Computed values

compound  space group  system  experiment  functional  remark  result
K4Cl3Br  No. 166  neutral missing Br atom, +1% biaxial strain in the (0001) plane (cubic {111}), 32-atom supercell  -  PBE  doubtful  calculated largest Eg near the Fermi energy 3.731 eV; calculated energy gap between occupied and unoccupied states 0.034 eV
3R-indium monoselenide  -  two-dimensional (2D) nanosheet, 1 ML  -  LDA  -  IP 6.11 eV
Al2Mg3Si3N8  No. 6  -  -  HSE06@PBE  -  calculated band gap Eg 4.13 eV
WSiO4  No. 119  substitutional Sb on the W site, substituted fraction x = 1/4  -  PBE  -  total spin moment ms of the cell 1 μ_B
MnP-type nickel monosilicide  No. 62  (001) surface plane, film 11.2 angstroms in thickness  -  optB88-vdW  -  surface energy γ 2.05 J m-2
Zr3HfO4S2Te2  No. 1  -  -  MACE-MPA-0 (machine-learned potential)  -  polycrystalline shear modulus in the Voigt-Reuss-Hill approximation 34.48 GPa; E_VRH 93.95 GPa; highest zone-center phonon frequency of the computed cell 480.3 cm⁻¹; enthalpy of mixing ΔH_mix from the P21 end members Zr2O2STe and Hf2O2STe -3.183 meV/atom; polycrystalline Poisson's ratio ν (Hill average) 0.363; aggregate compressional wave velocity VP 4.824 km s⁻¹
Zr3HfO8  No. 71  (001) surface plane, film 10.4 angstroms in thickness  -  r²SCAN  -  IP 7.11 eV
ScAlCS  Pmm2  -  -  PBE  -  cell length a 3.509 Å; lattice parameter b 3.621 Å; c-axis lattice parameter 5.545 Å
Zn2HgCdSe2S2  No. 6  substitutional Bi on the Hg site, substituted fraction x = 1/4  -  PBE  doubtful: it includes the strain energy of another functional's geometry  ΔE_sub 1.10 eV
ZrHf2S2Se4  No. 8  substitutional Br on the S site, substituted fraction x = 1/6  -  r²SCAN+D3(BJ)  doubtful  ΔE_sub 0.27 eV
MoW3GeSi7  No. 38  neutral missing Si atom (next to 1 Mo, 5 Si and 4 W), 24-atom supercell  -  PBE  -  mean outward relaxation of the nearest neighbours around the defect -0.028 Å; largest atomic shift in the host crystal 0.140 Å
fluorite-type Sn2Pt  -  -  -  WC  -  DOS within ~0.2 eV of EF 0.355 states/eV per atom; avg. Fermi velocity vF 8.946 10⁵ m/s
AlGaNAs  No. 156  (11-20) surface plane, film 7.0 angstroms in thickness  -  LDA  -  CBM depth below vacuum 4.07 eV
SiC3  No. 44  -  -  GFN1-xTB (tight binding)  -  polycrystalline transverse sound velocity 8.072 km s⁻¹; θD^el 1310 K
In5P4As  No. 44  (100) surface plane, film 8.5 angstroms in thickness  -  PBEsol  -  IP 5.08 eV
Sn2AuLi  No. 164  substitutional In on the Li site, substituted fraction x = 1/9  -  r²SCAN  -  cell length a 4.402 Å; c-axis lattice parameter 5.532 Å; average nearest-neighbor distance at the 8-coordinate dopant site 3.013 Å; atomic volume change ΔΩ/Ω0 1.825 %
hcp ruthenium  -  (0001) surface plane, film 12.9 angstroms in thickness  -  PBE  -  avg. NN distance rNN 2.614 Å; film thickness (nucleus to nucleus) 10.60 Å; shortest interatomic distance 2.592 Å
molybdenum disulfide  -  substitutional Cl on the S site in a sheet, substituted fraction x = 1/24  -  PBEsol  -  ΔE_sub 1.29 eV
Cu3Au-type Pt3V  -  -  saturation moment per atom 0.0253 μB (Cu3Au type, atomically ordered)  r²SCAN  -  net spin moment 0.34 μ_B/atom
TiSiC2  P3m1  (11-20) surface, 9.7 Å film  -  HSE03  -  IP 4.47 eV
Sn2ZrBa3O9  No. 164  neutral missing Sn atom, 45-atom cell, chemical potentials of the pure elements  -  r²SCAN  -  energy of formation 12.10 eV
wurtzite magnesium selenide  -  (11-20) surface plane, film 8.4 angstroms in thickness  -  HSE06@PBE  -  IP 6.90 eV
HfZr2Si3N8  P1  -  -  PET-OMat-S (machine-learned potential)  -  volume 12.0 Å³ per atom
PbZnSe2  R3m  sheet, 1 layer  -  PBE+D3(BJ)  -  cleavage energy 0.33 J m-2
titanium aluminide  No. 187  neutral missing Al atom, 36-atom cell, Al-rich growth conditions  -  revTPSS  doubtful: it includes the strain energy of another functional's geometry  energy of formation 2.71 eV
dicalcium silicide  No. 225  (111) surface plane, film 4.1 angstroms in thickness  -  r²SCAN  -  IP 2.80 eV
inverse spinel magnesium orthotitanate  No. 74  neutral Mg-on-Ti antisite, 28-atom cell, chemical potentials of the pure elements  -  SCAN  doubtful: it includes the strain energy of another functional's geometry  energy of formation 7.00 eV
Bi2BrCl5  -  two-dimensional (2D) nanosheet  -  PET-MAD-S 1.6+D3(BJ) (machine-learned potential)  -  formation enthalpy -1.12 eV per atom
AlInSb2  No. 160  (11-20) surface plane, film 4.5 angstroms in thickness  -  HSE06@PBE  -  CBM depth below vacuum 3.45 eV
hafnium titanate  No. 12  (100) surface plane, film 6.0 angstroms in thickness  -  PBEsol  -  avg. NN distance rNN 1.889 Å; film thickness (nucleus to nucleus) 4.306 Å; shortest interatomic distance 1.772 Å
AlIn2Sb3  No. 156  -  -  MACE-MPA-0 (machine-learned potential)  -  volume 33.9 Å³ per atom
NiCu3  No. 221  -  -  PBE  -  volume 11.6 Å³ per atom